Calculated properties

Crystal  System  Method  Remark  Shortest Al–N bond [Å]  Length of the longest aluminum–nitrogen bond [Å]  Length of the Al–F bond [Å]
AlN (0001) face with adsorbed fluorine (F/top-layer Al atomic ratio = 0.75)  surface Al atom (bonded to 3 N and F; 1.8 Å below the adsorbate-free surface's top heavy atom) beside intact adsorbed CO, coverage 1.00 per nm²  r²SCAN+rVV10  the slab has an unscreened polarization field; a bond of the surface opens  1.86  1.94  1.93